Calculated properties

Compound & System & Theory & Remark & Result \\
\hline
iPrOH adsorbed on bare α-quartz SiO2(0001), closed by siloxane bridges & not dissociated, surface concentration 0.70E14 cm-2 & r²SCAN+rVV10 & - & E_def(surface) 0.01 eV; molecular deformation energy on adsorption 0.01 eV; interaction energy of adsorbate and substrate frozen in their adsorbed geometries -0.35 eV; nonlocal dispersion contribution to the adsorption energy -0.20 eV \\
hydrogen interstitial (H_i) in a-InGaZnO4 quenched at a rate of 3 K/ps & sample average & HISS & a learned potential made the glass; not checked against measurements & level depth EC − ε(+1/-1) with each charge at its own most stable site (charge -1 limited to the hydride form) -0.52 eV \\
amorphous HfO2 with 6.7 OH per nm² & Cl atom (bonded to 3 F, and to O of the surface) of intact adsorbed ClF3, coverage 0.84 per nm² & HSE06 ΔSCF on r²SCAN+rVV10 geometries & not checked against measurements; one small patch, and a learned potential made the glass; at best metastable, as a reacted form is lower; less sure, as electrons probably drifted into a level that the hole pulls down & Cl 2p3/2 chemical shift referenced to the chlorine atom bonded to 3 F in the free ClF3 molecule -4.44 eV \\